Si diffusion along the Σ3 (110) twist grain boundary in bcc Mo by r²SCAN (remark: this method missed its lab check) => energy difference between substitutional Si and the most stable state of Si there 0.00 eV, excess energy of the Si_Mo–V_Mo defect complex over the most favorable Si state there 2.37 eV, energy of the Si interstitial/interstitialcy relative to the lowest-energy Si configuration there 3.69 eV
Si diffusion in the Cu bulk by r²SCAN (remark: this method missed its lab check) => energy difference between substitutional Si and the most stable state of Si there 0.00 eV, excess energy of the Si_Cu–V_Cu defect complex over the most favorable Si state there 1.04 eV
Si solute diffusion along the fcc-Rh Σ7 (321)/[-111] symmetric tilt GB by r²SCAN (remark: this method missed its lab check) => energy difference between substitutional Si and the most stable state of Si there 0.00 eV, excess energy of the Si_Rh–V_Rh defect complex over the most favorable Si state there 0.81 eV, energy of the Si interstitial/interstitialcy relative to the lowest-energy Si configuration there 0.30 eV
Si diffusion along the Σ3 (112)[1-10] symmetric tilt grain boundary in bcc W by GGA-PBEsol (remark: the same calculation in r2SCAN missed its lab check) => energy difference between substitutional Si and the most stable state of Si there 0.00 eV, excess energy of the Si_W–V_W defect complex over the most favorable Si state there 2.72 eV
Si interface diffusion at the Mo(110) ∥ TaN(0001) CSL interface (WC-type TaN, Ta termination), 15:14 supercell match, relative rotation 0.4°, with the strain (1.4% and -0.7%) applied to TaN by GGA-PBEsol (remark: the same calculation in r2SCAN missed its lab check; an idealized interface) => energy difference between substitutional Si and the most stable state of Si there 0.00 eV, excess energy of the Si_Mo–V_Mo defect complex over the most favorable Si state there 2.69 eV, energy of the Si interstitial/interstitialcy relative to the lowest-energy Si configuration there 3.07 eV